First-principles data

| formula | symmetry | theory | result |
|---|---|---|---|
| L10 NiCu | P4/mmm | DFT (r2SCAN) | avg. Bader vol. (Ni) 11.0 Å3; avg. Bader vol. (Cu) 10.8 Å3 |
| Sn$_{3}$La$_{5}$As | P6$_{3}$/mcm | DFT (r2SCAN) | avg. Bader vol. (La) 25.9 Å3; avg. Bader vol. (Sn) 45.3 Å3; avg. Bader vol. (As) 30.0 Å3 |
| Sc5Ni9Si7 | P-6 | DFT (r2SCAN) | avg. Bader vol. (Sc) 10.3 Å3; avg. Bader vol. (Ni) 13.9 Å3; avg. Bader vol. (Si) 15.6 Å3 |
| AmO$_{2}$(H$_{2}$AsO$_{4}$)$_{2}$·H$_{2}$O | C2/c | r²SCAN+rVV10 | avg. Bader vol. (Am) 13.8 Å3; avg. Bader vol. (H) 1.6 Å3; avg. Bader vol. (As) 7.6 Å3; avg. Bader vol. (O) 15.2 Å3 |